gas-phase reaction GeH2(PMe3) → GeH2 + PMe3 by PBE0-D3(BJ) -> Ge-P internuclear distance to the outgoing ligand in the undissociated reactant 2.367 Å, cumulative Wiberg-Mayer bond order of the leaving ligand to the remaining fragment 0.86, relaxed stretching force constant of the bond being broken 122 N/m, total Bader charge of the departing ligand in the reactant complex 0.21 e, electronic dissociation energy to frozen fragments 176 kJ mol⁻¹